the transition state (TS) of the gas-phase silylation Mo(N(CH3)2)4 + Si2H6 → Mo(N(CH3)2)3(SiH3) + SiH3N(CH3)2 (singlet path) was studied in ωB97X-D3(BJ), where its distance between the Mo and N atoms of the bond being broken equals 2.24 Å, its Mo–N Mayer BO (bond being broken) equals 0.32, its scissile Si–Si bond length equals 2.43 Å, its Mayer bond index of the cleaving Si–Si bond equals 0.74, its Mo-Si distance (forming bond) equals 2.91 Å and its MBO of the forming Mo–Si bond equals 0.36.
Within ωB97X-V, the reactant complex of the gas-phase ligand exchange Mo(N(CH3)2)4 + AlCl3 → Mo(N(CH3)2)3Cl + Al(N(CH3)2)Cl2 (singlet) (remark: spin-contaminated) is found to have a distance between the Mo and N atoms whose bond is broken in the reaction of 2.19 Å, a Mayer bond order of the reaction's scissile Mo–N bond of 0.48, a distance between the Al and Cl atoms whose bond is broken in the reaction of 2.17 Å, a Mayer bond order of the reaction's scissile Al–Cl bond of 0.92, a Mo-Cl internuclear distance for the bond formed in going from reactants to products of 2.98 Å and a Mo-Cl Mayer bond order (bond formed by the reaction) of 0.30.